{"compound": "La2IrO6 (lanthanum iridium oxide)", "space_group": "No. 14", "method": "r2SCAN with spin-orbit coupling", "canting-induced net magnetic moment per magnetic atom [Bohr magnetons]": 0.147, "magnetic canting angle θ [°]": 2.97}